- Tc2OsC [P63/mmc]: DFT (r2SCAN) theoretical density 13.84 g/cm³, energy relative to the most stable decomposition products 101 meV atom⁻¹, E_coh 7.04 eV/atom, DOS(EF) 0.48 per eV per atom
- NaCu2NbS4 [P-42m]: DFT (r2SCAN) theoretical density 2.96 g/cm³, E_coh 4.29 eV/atom
- Pb2SnBrF5 [Cm]: r2SCAN+rVV10 theoretical density 7.29 g/cm³, energy relative to the most stable decomposition products -3 meV atom⁻¹
- SrOs2O6 [P-31m]: DFT (r2SCAN) theoretical density 7.43 g/cm³, E_coh 5.57 eV/atom
- Mn2ZnAs2 [C2/m]: r2SCAN+rVV10 theoretical density 5.48 g/cm³, energy relative to the most stable decomposition products 128 meV atom⁻¹, E_coh 3.18 eV/atom
- ZnThN2 [Cmcm]: DFT (r2SCAN) theoretical density 9.84 g/cm³, E_coh 5.35 eV/atom
- perovskite potassium trifluorozincate: r2SCAN+rVV10 theoretical density 4.11 g/cm³, energy relative to the most stable decomposition products -25 meV atom⁻¹, E_coh 3.93 eV/atom [measured: density 4.02 g/cm³ (perovskite)]
- γ′-Pt3Al: DFT (r2SCAN) theoretical density 17.28 g/cm³, energy relative to the most stable decomposition products 17 meV atom⁻¹, E_coh 5.88 eV/atom, DOS(EF) 0.69 per eV per atom [measured: Pt3Al (phase not stated): density 17.453 g/cm³ (X-ray)]
- K4Au2O [I4/mmm]: r2SCAN+rVV10 theoretical density 4.36 g/cm³, energy relative to the most stable decomposition products 53 meV atom⁻¹, E_coh 2.64 eV/atom
- AgTe3 [R-3m]: optB86b-vdW theoretical density 7.29 g/cm³, DOS(EF) 0.667 per eV per atom
- Hf3HgN [Pm-3m]: DFT (r2SCAN) theoretical density 14.41 g/cm³, energy relative to the most stable decomposition products 128 meV atom⁻¹, E_coh 5.67 eV/atom, DOS(EF) 0.59 per eV per atom
- CaCu5-type YCu5 [P6/mmm]: DFT (r2SCAN) theoretical density 7.74 g/cm³, energy relative to the most stable decomposition products -34 meV atom⁻¹, E_coh 4.13 eV/atom, DOS(EF) 0.47 per eV per atom
- Cs3Ge2Cl7 [I4/mmm]: r2SCAN+rVV10 theoretical density 3.51 g/cm³, energy relative to the most stable decomposition products 18 meV atom⁻¹, E_coh 3.34 eV/atom
- ScAsS [P4/nmm]: DFT-PBEsol theoretical density 4.78 g/cm³, DOS(EF) 0.08 per eV per atom
- YPaPt4 [Cmcm]: DFT (r2SCAN) theoretical density 15.63 g/cm³, energy relative to the most stable decomposition products -10 meV atom⁻¹, E_coh 6.73 eV/atom, DOS(EF) 0.46 per eV per atom
- LiTl2YCl6 [Fm-3m]: DFT (r2SCAN) theoretical density 4.41 g/cm³, E_coh 3.73 eV/atom [measured: LiTl2YCl6 (phase not stated): density 4.58 g/cm³ (single crystal, 1% Ce-doped)]
- LuPdGe [P-62m]: DFT (r2SCAN) theoretical density 10.58 g/cm³, E_coh 5.01 eV/atom, DOS(EF) 0.309 per eV per atom
- LiLuSn2 [Cmcm]: DFT (r2SCAN) theoretical density 7.65 g/cm³, energy relative to the most stable decomposition products 186 meV atom⁻¹, E_coh 3.45 eV/atom, DOS(EF) 0.31 per eV per atom
- ZrTiN [Cmmm]: DFT (r2SCAN) theoretical density 5.98 g/cm³, energy relative to the most stable decomposition products 34 meV atom⁻¹, E_coh 6.44 eV/atom, DOS(EF) 0.49 per eV per atom
- LiBaP [P63/mmc]: r2SCAN+rVV10 theoretical density 3.82 g/cm³, energy relative to the most stable decomposition products -41 meV atom⁻¹, E_coh 3.58 eV/atom
- Y2AlSi2 [Immm]: DFT (r2SCAN) theoretical density 4.26 g/cm³, energy relative to the most stable decomposition products -13 meV atom⁻¹, DOS(EF) 0.45 per eV per atom
- Ca3Pd2H7 [I4/mmm]: DFT-PBEsol theoretical density 4.18 g/cm³, DOS(EF) 0.10 per eV per atom
- Ag2GaBSe4 [Pc]: r2SCAN+rVV10 theoretical density 5.85 g/cm³, energy relative to the most stable decomposition products 28 meV atom⁻¹, E_coh 3.63 eV/atom
- Li8PtO6 [R-3]: DFT (r2SCAN) theoretical density 4.59 g/cm³, energy relative to the most stable decomposition products -9 meV atom⁻¹, E_coh 4.15 eV/atom